First-principles data

r2SCAN+rVV10 gives AcCaRbCl6 (space group No. 163) an average Bader charge of Rb of 0.88 e, an average Bader charge of Ca of 1.60 e, an average Bader charge of Ac of 2.27 e and an average Bader charge of Cl of -0.79 e.
r2SCAN meta-GGA gives AlGaPd2Sr2 (space group No. 72) an average Bader charge of Sr of 1.29 e, an average Bader charge of Pd of -2.04 e, an average Bader charge of Ga of 0.10 e and an average Bader charge of Al of 1.40 e.
r2SCAN meta-GGA gives Co2Sc2Ge (space group No. 15) an average Bader charge of Sc of 1.51 e, an average Bader charge of Co of -1.03 e and an average Bader charge of Ge of -0.95 e.
r2SCAN+U predicts that GeVO4 (space group No. 82) has an average Bader charge of Ge of 2.51 e, an average Bader charge of V of 2.20 e and an average Bader charge of O of -1.18 e.